DFT results

compound; case; functional; remark; segregation energy relative to a substitutional site in bulk MoSi2 (negative = favorable segregation) [eV]
C11b MoSi2 with Al substituted on Mo sites at the (114)[1-10] symmetric tilt grain boundary; Mo substitutional site, 0.5 Å off the boundary plane, 1 solute/0.81 nm²; r2SCAN; not checked against measurements; -1.69